First-principles data

At the r²SCAN level, MgCdNb2S7 (C2) shows a ΔEf of -1.0 eV atom⁻¹.

At the vdW-DF2 level, Al3B2P5 (#160) (remark: doubtful: it includes the strain energy of another functional's geometry) shows a ΔEf of -0.4 eV atom⁻¹.

According to PBEsol, Li2CaTiO4 (I-42m) has a ΔEf of -2.8 eV atom⁻¹.

At the optB88-vdW level, AuAlS2 (#49) shows a ΔEf of -0.9 eV atom⁻¹.

At the PBEsol level, ordered PbSn2Te0.5Se2.5 (#5) (remark: doubtful: it relaxed to a cell whose proportions differ from the given one's by over 8%) shows a ΔEf of -0.4 eV atom⁻¹.

According to AM05, FeCo2Ga3 (P4/mmm) (remark: doubtful: it includes the strain energy of another functional's geometry) has a ΔEf of -0.3 eV atom⁻¹.

At the PBEsol level, Zr2IrNi3 (#166) shows a ΔEf of -0.6 eV atom⁻¹.

At the MACE-MPA-0 (machine-learned potential) level, Cr3MnGa2 (#99) shows a ΔEf of -0.1 eV atom⁻¹.

At the SOGGA level, TiNiSi (#186) shows a ΔEf of -0.9 eV atom⁻¹.

According to r²SCAN, YBiO4 (C2/c) has a ΔEf of -2.2 eV atom⁻¹.

At the r²SCAN+SOC level, MgPd2Ag3 (P6/mmm) shows a ΔEf of -0.1 eV atom⁻¹.

At the r²SCAN level, CuAgHgSiTe4 (#82) shows a ΔEf of -0.1 eV atom⁻¹.